GGA-PBEsol predicts that zinc metastannate (ZnSnO3) (Pnma) (remark: doubtful: it includes the strain energy of another functional's geometry) has an energy relative to the R3c structure of 39.58 meV/atom.

MACE-MPA-0+D3(BJ) (machine-learned potential) predicts that LiTaO3 (P4/mbm) has an energy relative to the R3c structure of 108.7 meV/atom.

r²SCAN predicts that BiAlO3 (P4mm) (remark: doubtful: it includes the strain energy of another functional's geometry) has an energy relative to the R3c structure of 0.820 meV/atom.

PET-OMat-S (machine-learned potential) predicts that lithium niobate (LiNbO3) (C2/m) has an energy relative to the R3c structure of 42.63 meV/atom.